Calculations on PtY6As2Se3 in C2/m with r2SCAN yield an yttrium 4d occupation number per atom of 2.0, a platinum 5d occupation number per atom of 9.0, an occupied Pt 5d band centre relative to E_F of -3.68 eV, an arsenic 4s occupation number per atom of 1.5, an occupied As 4s band centre relative to E_F of -11.27 eV and an arsenic 4p occupation number per atom of 4.0. Calculations on C12H18CdN2O6 in C2/c with HSE06 yield a calculated energy band gap of 4.0 eV. With r2SCAN, we obtain for MnTa3 in P4/mmm a V_zz at the Mn nucleus of -2.33 ×10²¹ V/m², a Mn-site field-gradient asymmetry parameter of 0.00, a magnitude of the Mn quadrupole coupling constant of 18.6 MHz and a highest Mn NQR frequency of 5.57 MHz. With r2SCAN, we obtain for IrCdBa3O6 in R-3c a V_zz at the Ba nucleus of 9.78 ×10²¹ V/m², a Ba-site field-gradient asymmetry parameter of 0.82, a magnitude of the Ba quadrupole coupling constant of 55.8 MHz, a highest Ba NQR frequency of 30.9 MHz, a V_zz at the Cd nucleus of -11.2 ×10²¹ V/m² and a Cd-site field-gradient asymmetry parameter of 0.14.